Calculated properties

## Cs3Mn2F9 (C2)
r2SCAN+U+rVV10 results
density: 4.44 g/cm³

## monoclinic NaCoAsO₄ (#4)
PBE results
density: 3.33 g/cm³
energy above competing phases: 65 meV/atom
cohesive energy: 4.36 eV/atom